LAK with a full core hole on r2SCAN geometries predicts that an O atom (neighbours Ga at 1.83 Å (which has 4 O), Ga at 1.84 Å (4 O), Zn at 1.95 Å (4 O), Zn at 2.33 Å (5 O)) in a-Ga-Zn-O (cation ratio Ga:Zn = 1:1) (undefected host, quenched structure no. 6, broadening width 1 eV, energies corrected to reproduce the experimental peak in ZnO) (remark: such values missed their lab check; a learned potential made the glass) has an onset of the O K-edge absorption (where the cross-section reaches 0.25 Mb) of 532.96 eV, a centroid of the O K-edge absorption (over 528 to 548 eV) of 539.03 eV, a peak energy of the O K-edge absorption (1st of 3 peaks) of 534.6 eV, a peak energy of the O K-edge absorption (2nd of 3 peaks) of 537.5 eV and a peak energy of the O K-edge absorption (3rd of 3 peaks) of 542.4 eV.
r2SCAN with half a core hole predicts that an O atom (neighbours Ga at 1.86 Å (which has 5 O), Ga at 1.90 Å (5 O), In at 2.27 Å (6 O)) in amorphous In-Ga-Zn oxide (In:Ga:Zn = 3:2:1) (defect-free, quenched sample 8, 1 eV broadening, energy scale calibrated to ZnO's measured peak) (remark: such values missed their lab check; a learned potential made the glass) has an onset of the O K-edge absorption (where the cross-section reaches 0.25 Mb) of 531.65 eV, a centroid of the O K-edge absorption (over 528 to 548 eV) of 539.25 eV, a peak energy of the O K-edge absorption (1st of 4 peaks) of 533.9 eV, a peak energy of the O K-edge absorption (2nd of 4 peaks) of 535.3 eV, a peak energy of the O K-edge absorption (3rd of 4 peaks) of 537.5 eV and a peak energy of the O K-edge absorption (4th of 4 peaks) of 547.3 eV.